Computed values

1. Ag12CuIn3 (P4/mmm), neutral Ag vacancy (site 1 of 5), 32-atom cell, from the pure elements: DFT-HSE06 (remark: doubtful: it includes the strain energy of another functional's geometry) energy of formation 0.6 eV
2. Ru-Ir-Co compound RuIrCo3 (Imm2, No. 44): DFT-r2SCAN DOS within ~0.2 eV of E_F 1.299 states/eV per atom, spin polarization near the Fermi level -21.28 %, highest spin magnetic moment among all atomic sites 1.844 Bohr magnetons
3. hafnium zirconium tantalum nitride HfZr3Ta2N6 (Cm, No. 8), neutral hafnium antisite on the tantalum site (site 1 of 2), 36 atoms/cell: DFT-HSE06 DOS within ~0.4 eV of E_F 0.266 states/eV per atom
4. Co-Ag-Al compound Co3Ag2Al (C2/m, No. 12), (1 0 0) face, 12.2 Å thin film: EAM (force field) surface energy γ 1.5 J m⁻²
5. ordered W0.5Mo0.5, slab model of the (100) surface, around 8 Å in thickness: DFT-HSE06 DOS within ~0.2 eV of E_F 0.789 states/eV per atom
6. Co-Ni-Zn compound CoNiZn2 (Fm-3m, No. 225): vdW-DF2 (remark: doubtful: it includes the strain energy of another functional's geometry) heat of formation -0.1 eV/atom
7. Mn-Ru-Rh-Ga compound MnRu2RhGa2 (C2/m, No. 12): DFT-r2SCAN (remark: not the ground state) magnetic moment per atom 0.6 μB/atom
8. SrMgAlSi3 (P3m1): WC (remark: doubtful: it includes the strain energy of another functional's geometry) energy of mixing ΔE_mix (reference states: SrMgSi4 and SrMgAl4, both in space group P6/mmm) -39.25 meV per atom
9. Co-Pt-Ni compound CoPt3Ni2 (C2/m, No. 12): r2SCAN+rVV10 DOS within ~0.2 eV of E_F 0.899 states/eV per atom, spin polarization near the Fermi level -64.34 %, highest spin magnetic moment among all atomic sites 2.141 Bohr magnetons
10. GeSiC (P1, No. 1), germanium-site antimony (site 3 of 4), substitution level 1/8: DFT-HSE06 (remark: doubtful) substitution energy 1.3 eV
11. Co-Ni-Cu compound CoNi4Cu (P4/mmm, No. 123), (1 0 1) face, 4.8 Å thin film: DFT-PBEsol DOS within ~0.2 eV of E_F 1.420 states/eV per atom, spin polarization near the Fermi level -75.35 %, highest spin magnetic moment among all atomic sites 1.880 Bohr magnetons
12. Hf2TiSnTe5S3 (Pm, No. 6): vdW-DF-cx computed VBM–CBM gap 0.0 eV
13. La3Au3AsP2H3 (R3, No. 146): DFT-PBEsol heat of formation -0.9 eV/atom
14. ordered In0.5Ga0.5As (Pmc21, No. 26), (0 1 0) face, 14.4 Å thin film: DFT-PBEsol ionization energy 4.8 eV
15. HfCo6Zn5 (Cmmm), (010) surface, 6.1 Å film: BEEF-vdW (remark: doubtful: it includes the strain energy of another functional's geometry) surface energy γ 1.7 J m⁻²
16. V-Mn-Ir-Ni compound VMnIrNi (Pmmm, No. 47), vanadium-site titanium, substitution level 1/8: DFT-PBEsol (remark: doubtful) DOS within ~0.4 eV of E_F 0.813 states/eV per atom, spin polarization near the Fermi level -3.93 %, net spin magnetization integrated over the cell 11 Bohr magnetons, highest spin magnetic moment among all atomic sites 1.920 Bohr magnetons
17. PtTeCl2, 2D sheet: SOGGA EA 5.2 eV
18. CaZn3Ge2 (C2/m): PET-OMAD-S (machine-learned potential) (remark: without LO-TO splitting) highest Γ-point phonon frequency 232 cm-1
19. Ca-Mg-Cu compound CaMg5Cu2 (Immm, No. 71): PET-MAD-S 1.6 (machine-learned potential) wavenumber of the lowest-lying optical phonon at the Brillouin zone centre (negative if imaginary) 112.0 cm-1
20. Pt-Ni compound Pt3Ni5 (Cmmm, No. 65), platinum-site gold (next to 8 Ni and 4 Pt), substitution level 1/12: DFT-r2SCAN unit cell dimension a 7.227 Å, unit-cell parameter b 7.481 Å, lattice parameter c 3.733 Å, average of the 12 shortest interatomic distances from the doping site 2.665 Å, relative change in volume per atom 0.527 %
21. ordered CdS0.75Te0.25 (R3m, No. 160), (11-20) face, 4.2 Å thin film: MACE-MPA-0 (machine-learned potential) surface energy γ 0.2 J m⁻²
22. vanadium ruthenium silicide VRu3Si2 (P4/mmm, No. 123), (1 1 0) face, 8.2 Å thin film: rMS-RPBEl magnetic moment per atom 0.0 μB/atom
23. KAgZrF6 (P312), neutral H interstitial, 27-atom cell: OFR2 net spin magnetization integrated over the cell 1 Bohr magnetons, highest spin magnetic moment among all atomic sites 0.252 Bohr magnetons
24. K-Tl compound KTl (P63/mmc, No. 194), (11-20) face, 10.7 Å thin film: PET-OMat-S (machine-learned potential) surface energy γ 0.2 J m⁻²
25. ordered Hf0.5Zr2.5C2 (C2/m, No. 12): MACE-MPA-0 (machine-learned potential) heat of formation -0.8 eV/atom
26. La3Ga3Al (P-1), neutral Ga vacancy (next to 2 Ga), 28-atom cell, from the pure elements: PET-OMat-S (machine-learned potential) energy of formation 1.9 eV
27. hexagonal GaTe (P63/mmc), Bi substituting for Ga, 1 in 16: HSE06+D3(BJ) DOS within ~0.4 eV of E_F 0.007 states/eV per atom
28. Mg3Gd (Fm-3m): TASK (remark: not the ground state) DOS within ~0.2 eV of E_F 0.336 states/eV per atom, mean carrier speed at the Fermi energy 6.643 10⁵ m/s, spin polarization near the Fermi level 26.87 %, highest spin magnetic moment among all atomic sites 6.981 Bohr magnetons
29. hafnium titanium tin sulfide HfTiSnS6 (R3, No. 146): r2SCAN+D3(BJ) electron effective mass 0.84 m_e
30. Pd-Au compound Pd5Au (C2/m, No. 12), neutral carbon interstitial, 36 atoms/cell: rev-vdW-DF2 DOS within ~0.4 eV of E_F 1.379 states/eV per atom
31. lanarkite (Pb2SO5): DFT-r2SCAN total (electronic + ionic) dielectric constant 25
32. MgBe2P2 (P-3m1): DFT-HSE06 computed VBM–CBM gap 1.3 eV